First-principles data

[DFT-HSE06] monoclinic HfO2 [P21/c], Ir on Hf's site, charge 0, spin 1/2, about C1 symmetry, nucleus: O with 1 Ir at 1.94 Å and 2 Hf at 2.06 to 2.16 Å, 1.94 Å from the atom with the most spin: net p spin on the atom (in its PAW sphere) = 0.053 electrons
[DFT-HSE06] α-Al2O3 [R-3c], Ca on Al's site next to Cl on O's site, charge +1, spin 1/2, about C1 symmetry, nucleus: O with 4 Al at 1.87 to 2.22 Å and 1 O at 2.09 Å, with the most spin: net p spin on the atom (in its PAW sphere) = 0.447 electrons
[DFT-HSE06] wurtzite AlN [P63mc], C on N's site next to Zn on Al's site, charge -1, spin 1/2, about C3v symmetry, nucleus: N with 4 Al at 1.88 to 1.92 Å, 2.97 Å from the atom with the most spin, mean of 3 alike: net p spin on the atom (in its PAW sphere) = 0.023 electrons
[DFT-HSE06] zircon-type HfSiO4, Sn(Hf) defect, charge +1, spin 1/2, about C1 symmetry, nucleus: O with 1 Si at 1.66 Å and 1 Hf at 2.12 Å, with the most spin: net p spin on the atom (in its PAW sphere) = 0.495 electrons
[DFT-HSE06] wurtzite GaN, Zn(Ga)-In(Ga) pair, charge 0, spin 1/2, about Cs symmetry, nucleus: N with 3 Ga at 1.94 to 1.95 Å and 1 Zn at 2.13 Å, with the most spin: net p spin on the atom (in its PAW sphere) = 0.314 electrons
[DFT-HSE06] ordered Hf0.5Zr0.5O2 [#7], Ta(Hf)-N(O) pair, polar orthorhombic phase, Hf and Zr in alternate (001) planes, charge +1, spin 1/2, on the O site with 2 Hf and 1 Zr at a mean 2.11 Å, about C1 symmetry, nucleus: O with 1 Ta at 2.15 Å, 2 Zr at 2.17 to 2.31 Å, 1 Hf at 2.18 Å and 1 O at 2.46 Å, 2.63 Å from the atom with the most spin (remark: this charge is never the stable one): net p spin on the atom (in its PAW sphere) = 0.037 electrons
[DFT-HSE06] monoclinic ZrO2 [#14], N(O)-C(O) pair, charge +2, spin 1/2, on the O site with 3 Zr at a mean 2.09 Å and the O site with 3 Zr at a mean 2.09 Å, about C1 symmetry, nucleus: N with 1 C at 1.23 Å and 3 Zr at 2.28 to 2.66 Å, part of the defect, 1.23 Å from the atom with the most spin: net p spin on the atom (in its PAW sphere) = 0.104 electrons
[DFT-HSE06] cubic BN [#216], C(N)-C(N) pair, charge +1, spin 1/2, about C2v symmetry, nucleus: N with 4 B at 1.51 to 1.59 Å, 2.74 Å from the atom with the most spin, mean of 4 alike: net p spin on the atom (in its PAW sphere) = 0.017 electrons
[DFT-HSE06] sinoite (Si2N2O), P(Si)-Al(Si) pair, charge +1, spin 1/2, about C1 symmetry, nucleus: N with 2 Si at 1.69 to 1.71 Å and 1 Al at 1.80 Å, 2.88 Å from the atom with the most spin: net p spin on the atom (in its PAW sphere) = 0.046 electrons
[DFT-HSE06] beta-Ga2O3, O(i)-In(Ga) pair, charge -1, spin 1/2, on the Ga site with 6 O at a mean 2.00 Å, about C1 symmetry, nucleus: O with 3 Ga at 1.80 to 1.97 Å, 4.54 Å from the atom with the most spin (remark: this charge is never the stable one): net p spin on the atom (in its PAW sphere) = 0.013 electrons
[DFT-HSE06] α-quartz GeO2, v(Ge)-Hf(Ge) pair, charge -1, spin 1/2, about C1 symmetry, nucleus: O with 1 Ge at 1.70 Å and 1 Hf at 2.10 Å, part of the defect, 2.51 Å from the atom with the most spin: net p spin on the atom (in its PAW sphere) = 0.021 electrons
[DFT-HSE06] zircon (ZrSiO4), N(O) defect, charge +3, spin 1, about C1 symmetry, nucleus: O with 1 Si at 1.63 Å and 2 Zr at 2.17 to 2.23 Å, 2.95 Å from the atom with the most spin (remark: this charge is never the stable one; a lower, rearranged state exists): net p spin on the atom (in its PAW sphere) = 0.011 electrons
[DFT-HSE06] anatase (TiO2), Mn(Ti) defect, charge -2, spin 5/2, about D2d symmetry, nucleus: O with 2 Ti at 1.83 to 1.91 Å and 1 Mn at 2.05 Å, 2.05 Å from the atom with the most spin, mean of 4 alike: net p spin on the atom (in its PAW sphere) = 0.004 electrons
[DFT-HSE06] α-quartz SiO2, Cu(i)-Hf(Si) pair, charge 0, spin 1/2, about C1 symmetry, nucleus: O with 2 Si at 1.63 to 1.64 Å and 1 Cu at 2.14 Å, 2.14 Å from the atom with the most spin (remark: this charge is never the stable one): net p spin on the atom (in its PAW sphere) = 0.009 electrons
[DFT-HSE06] hexagonal La2O3, Mn(La) defect, charge +2, spin 1, about C3v symmetry, nucleus: O with 1 Mn at 1.68 Å and 3 La at 2.72 to 2.85 Å, 1.68 Å from the atom with the most spin, mean of 3 alike: net p spin on the atom (in its PAW sphere) = 0.017 electrons
[DFT-HSE06] rutile SnO2 [P42/mnm], N on O's site next to Sb on Sn's site, charge +1, spin 1/2, about Cs symmetry, nucleus: N with 1 Sb at 2.07 Å and 2 Sn at 2.14 Å, part of the defect and with the most spin: net p spin on the atom (in its PAW sphere) = 0.590 electrons